Mo substituted at the Ru position in non-crystalline Ru50Ti50, averaged over the different sites | RPBE on r2SCAN geometries (remark: the same calculation in r2SCAN missed its lab check; a learned potential made the glass; sites were chosen for an easy hop of the host's atom) | activation energy of the vacancy hop relative to Ru's own (barrier difference less binding): 0.01 eV
Ir substituted at the Ru position in non-crystalline Ru50Ta50, averaged over the different sites | RPBE on r2SCAN geometries (remark: the same calculation in r2SCAN missed its lab check; a learned potential made the glass; only 2 sites gave a value; sites were chosen for an easy hop of the host's atom) | activation energy of the vacancy hop relative to Ru's own (barrier difference less binding): 0.15 eV
Ag substituted at the Ru position in non-crystalline Ru50Ta50, averaged over the different sites | r²SCAN (remark: this method missed its lab check; a learned potential made the glass; only 1 site gave a value; sites were chosen for an easy hop of the host's atom) | activation energy of the vacancy hop relative to Ru's own (barrier difference less binding): -0.67 eV
W substituted at the Ru position in non-crystalline Ru70Ta30, averaged over the different sites | PBEsol on r2SCAN geometries (remark: the same calculation in r2SCAN missed its lab check; a learned potential made the glass; some hops don't start from their lowest state; sites were chosen for an easy hop of the host's atom) | activation energy of the vacancy hop relative to Ru's own (barrier difference less binding): -0.30 eV